First-principles data

According to HSEsol, a free-standing 2D crystal of MoSeTe (remark: doubtful: the step to a band edge, which was taken from another method's bands, may not hold here) has an ionization potential of 4.33 eV.

At the HSE level, a free-standing 2D crystal of PbCl2 (uniaxial ε = +0.5% along the shortest lattice translation) shows an ionization potential of 7.92 eV.

At the PBE0@PBE level, a sheet of InGaS2 (-0.5% uniaxial strain along a shortest lattice vector) shows an ionization potential of 7.20 eV.

At the GGA-PBE level, a free-standing 2D crystal of HfSSe shows an ionization potential of 5.85 eV.

At the GGA-PBEsol level, a free-standing 2D crystal of WMoS4 shows an ionization potential of 5.88 eV.

According to HSE, a free-standing 2D crystal of Sc2SeTe2 has an ionization potential of 5.76 eV.

According to GGA-PBE, a free-standing 2D crystal of Sn2GeSe6 has an ionization potential of 5.91 eV.

At the PBEsol+U level, a free-standing 2D crystal of WMoO6 (uniaxial ε = +1% along the shortest lattice translation) (remark: doubtful) shows an ionization potential of 8.16 eV.